| formula | case | functional | remark | Zn 2p3/2 BE (vs. E_vac of the adsorbate-free surface, one-point calibration to experiment) [eV] |
|---|---|---|---|---|
| wurtzite ZnO(101̄0) fluorinated to 11.9 F/nm² | surface Zn atom (bonded to 2 F and O, and to 2 F of the adsorbate; 2.6 Å below the adsorbate-free surface's top heavy atom) beside reacted MoF6 (split into F5MoO (with O from the slab, on Zn) and F (on Zn)), 0.75 nm⁻² coverage | PBEsol ΔSCF on r2SCAN+rVV10 geometries | its lab check passed, but had no case like this; the surface is metastable, as it has a lower form; its calibration, in a metal, may not carry over; other products may be lower | 1028.54 |